{"compound": "SnGe₃RuP₄", "space_group": "P1", "method": "PBEsol", "formation energy [eV per atom]": -0.21}
{"compound": "TaMn₃", "space_group": "P3m1", "system": "neutral Ta vacancy (next to 12 Mn and 4 Ta), 36-atom supercell", "method": "PBEsol", "remark": "not the ground state", "density of states within about 0.4 eV of the Fermi level [states/eV per atom]": 1.280, "spin polarisation near the Fermi level [%]": -4.31, "net spin moment of the cell [μB]": 8.462, "largest spin moment on one atom [μB]": 2.837}
{"compound": "Ag₁₂InSn₂", "space_group": "I4/m", "method": "r2SCAN", "density [g/cm³]": 9.911, "mean distance to the nearest neighbour [Å]": 2.928, "lattice constant a [Å]": 6.630, "lattice constant c [Å]": 12.55, "mean distance from In to its 12 nearest neighbours [Å]": 2.962, "mean distance from Sn to its 12 nearest neighbours [Å]": 2.973}
{"compound": "BaIn₂Te₄", "space_group": "P4/nbm", "system": "neutral In vacancy (site 1 of 2), 28-atom supercell", "method": "r2SCAN+D4", "net spin moment of the cell [μB]": 1, "largest spin moment on one atom [μB]": 0.204}
{"compound": "uranium(IV) silicate", "space_group": "I4₁/a", "method": "r2SCAN", "net magnetic moment [μB per atom]": 0.33}
{"compound": "Ge₃SeTe₂(11-20) surface", "space_group": "P3m1", "system": "thickness t = 10.2 Å", "method": "LAK", "electron affinity [eV]": 4.01}
{"compound": "Ag₂Cu₃Al₂", "space_group": "C2/m", "method": "PBEsol", "density of states within about 0.2 eV of the Fermi level [states/eV per atom]": 0.261}
{"compound": "Mg₃HgSe₄", "space_group": "P-43m", "system": "Ga dopant on a Hg site, site fraction 1/4", "method": "HSE06", "calculated widest gap near the Fermi level [eV]": 2.148, "calculated gap between filled and empty levels [eV]": 0.000}
{"compound": "AcCd₂BiO₆", "space_group": "R3", "system": "Ga dopant on a Cd site (site 2 of 2), site fraction 1/6", "method": "RS-DDH", "remark": "doubtful", "net spin moment of the cell [μB]": 0.500, "largest spin moment on one atom [μB]": 0.097}
{"compound": "TiZrTaSe₆", "space_group": "R3", "system": "2D sheet, 2L", "method": "r2SCAN+D3(BJ)", "cleavage energy [J/m²]": 0.44}
{"compound": "Rb2Co2NiS4", "space_group": "Fmmm", "system": "Au substituting for Ni, 1 in 4", "method": "PBEsol", "net spin moment of the cell [μB]": 7, "largest spin moment on one atom [μB]": 0.879}
{"compound": "La₈As₅S₃", "space_group": "R-3m", "method": "HSE06", "bulk modulus [GPa]": 75}